First-principles data

| crystal | symmetry | case | functional | result |
|---|---|---|---|---|
| V2GaS4 | I41/amd | +1% uniaxial strain along [110] | GGA-PBEsol | DOS within ~0.4 eV of EF 0.622 states/eV per atom; maximum site-projected spin moment 1.805 μB; E_strain 0.546 meV atom⁻¹; tension-positive uniaxial stress 0.761 GPa |
| 2H-GeC | - | (0001) biaxial strain, ε = -2.25% | GFN1-xTB (tight binding) | cell volume per atom 12.0 A^3/atom |
| Hf2ZrMo3N6 | P-62m, no. 189 | - | TPSS | cell volume per atom 11.1 A^3/atom |
| CdScPdNi | P-43m, no. 215 | - | r²SCAN | DOS within ~0.4 eV of EF 0.545 states/eV per atom; total energy with respect to the F-43m-ordered phase 18.31 meV atom⁻¹ |